When Nb2Ca2O6F (Fd-3m) is calculated with DFT-PBEsol, the density is 4.62 g/cm³, the energy above competing phases is 79 meV/atom and the states at Fermi level is 0.55 per eV per atom.